| Compound | Symmetry | System | Method | Remark | Result | lab value |
|---|---|---|---|---|---|---|
| tetragonal HfZr₃O₈ | #121 | substitutional Ta on the Zr site (Ta_Zr) (site 2 of 2), 1 of 12 replaced | WC | - | net magnetic moment of the simulation cell (spin only) 0.908 μ_B; largest single-site spin moment (m_max) 0.619 μ_B | - |
| zincite (ZnO) | - | - | DSH | - | computed max. energy gap near E_F 3.220 eV; computed energy gap between occupied and unoccupied states 3.220 eV | band gap = 3.37 eV (wurtzite) |
| tetragonal ZrMo₂Ga₄ | #139 | - | GGA-PBEsol | - | θ_D^el 402.3 K | - |
| (001)-oriented orthorhombic CeGaO₃ surface | #62 | 8.1 Å thin film | GGA-PBEsol | - | computed electronic band gap 0.00 eV | - |
| monoclinic Bi₈Te₉S₃ | #6 | - | HSE06+D3 | - | E_mix (ref. Bi₂S₃ and Bi₂Te₃, both Pnma) 20.56 meV atom⁻¹ | - |
| orthorhombic LiTiNO | #59 | neutral N vacancy (V_N), periodic cell with 32 atoms | HSE | - | computed max. energy gap near E_F 1.424 eV; computed energy gap between occupied and unoccupied states 0.000 eV | - |
| TiNb | P4/nmm | - | r²SCAN | - | density of states within about 0.2 eV of the Fermi energy 1.564 states/eV per atom; Fermi-surface average of v_F 3.446 10⁵ m/s | - |
| trigonal ZnRe₂O₈ | #164 | - | DFT-LDA | - | average electron effective mass 2.49 m_e | - |
| (100)-oriented tetragonal KInTe₂ surface | #140 | 12.8 Å thin film | MGGAC | - | electron affinity χ 3.76 eV | - |
| Sc4AsSb3 | Cmmm | Sn substituting for Sb (site 2 of 2), 1 in 12 | DFT-LDA | doubtful: it includes the strain energy of another functional's geometry | substitution energy E_sub 1.20 eV | - |
| orthorhombic CuAl₂O₄ | #70 | substitutional Ge on the Cu site (Ge_Cu), 1 of 4 replaced | GGA-PBEsol | - | substitution energy E_sub -2.66 eV | - |
| triclinic In₄Ga₃As₂Sb₅ | #1 | neutral antisite Ga on the As sublattice (Ga_As) (next to 1 Ga and 5 In), 28-atom supercell, referenced to the pure elements | HSE | doubtful: it includes the strain energy of another functional's geometry | formation enthalpy 0.51 eV | - |
| orthorhombic HfTiO₄ | #30 | substitutional Pd on the Ti site (Pd_Ti), 1 of 4 replaced | SCAN+rVV10 | doubtful: it includes the strain energy of another functional's geometry | substitution energy E_sub 8.92 eV | - |
| orthorhombic Ta₂O₅ | #65 | neutral Au at an interstitial site (Auᵢ), 28-atom supercell, referenced to the pure elements | PET-OMAD-S (machine-learned potential) | - | formation enthalpy 2.81 eV | - |
| monoclinic CaWO₄ | #15 | - | HISS | - | computed max. energy gap near E_F 6.702 eV; computed energy gap between occupied and unoccupied states 6.702 eV | - |
| SnAs | - | substitutional Al on the As site (Al_As) in a sheet, 1 of 18 replaced | r²SCAN+SOC | - | substitution energy E_sub 1.54 eV | - |